DFT results

GeSiN2O [Cm] by DFT (PBE) => cell length a 5.687 Å, lattice parameter b 9.199 Å, lattice parameter c 5.047 Å, mass per unit volume 3.640 g/cm3, mean nearest-neighbour distance 1.730 Å, conventional unit cell angle β 90.52 deg
SnSSe [P3m1, no. 156] by PBE+D3(BJ) => cell length a 3.752 Å, lattice parameter c 11.86 Å
matlockite-type SrFCl [P4/nmm] by DFT (r2SCAN) => cell length a 4.128 Å, lattice parameter c 6.981 Å [measured: a = 4.129 Å (PbFCl type)]
SnSi₅ [C2/m, no. 12], In atom occupying a Sn lattice site, 16.7% In by DFT (LDA) => cell length a 13.17 Å, lattice parameter b 3.905 Å, lattice parameter c 11.26 Å, average distance from the impurity site to the 4 nearest atoms 2.525 Å, change in average atomic volume -0.212 %
ordered W₀.₅Mo₀.₅O₃ [P4mm, no. 99] by DFT (r2SCAN) => cell length a 5.296 Å, lattice parameter c 4.014 Å
TiSiGe [P2/c] by DFT (PBEsol) => cell length a 4.842 Å, lattice parameter b 8.621 Å, lattice parameter c 4.838 Å, mass per unit volume 5.616 g/cm3, mean nearest-neighbour distance 2.537 Å, conventional unit cell angle β 119.5 deg
PdNiGeSi [Pmn2₁, no. 31], As atom occupying a Si lattice site, 1 in 8 by DFT (PBE) => cell length a 3.468 Å, lattice parameter b 5.582 Å, lattice parameter c 6.039 Å, average distance from the impurity site to the 8 nearest atoms 2.614 Å, change in average atomic volume 1.000 %
InGa4As3Sb2 [Imm2] by DFT (PBE) => cell length a 4.254 Å, lattice parameter b 4.269 Å, lattice parameter c 30.14 Å, mass per unit volume 5.231 g/cm3, mean nearest-neighbour distance 2.574 Å, minimum atomic pair distance r_min 2.535 Å
Ga₃NAs₂ [P3m1, no. 156], Ge atom occupying an As lattice site (site 1 of 2), 1 in 8 by DFT (LDA) => cell length a 3.693 Å, lattice parameter c 9.253 Å, average distance from the impurity site to the 4 nearest atoms 2.352 Å, change in average atomic volume -0.233 %
CaZrCo₄Si₄ [C2/m, no. 12] by DFT (PBEsol) => cell length a 10.32 Å, lattice parameter b 3.783 Å, lattice parameter c 7.547 Å
LiGaSSe [Pmn21], Zn substituting for Ga, 1 in 8 by DFT (PBEsol) => cell length a 3.777 Å, lattice parameter b 8.289 Å, lattice parameter c 5.517 Å, average distance from the impurity site to the 4 nearest atoms 2.360 Å, change in average atomic volume -0.695 %
cubic perovskite BaZrO₃, Fe atom occupying a Zr lattice site, 25% Fe by DFT (PBE) => cell length a 4.167 Å, average distance from the impurity site to the 6 nearest atoms 2.023 Å, change in average atomic volume -4.274 %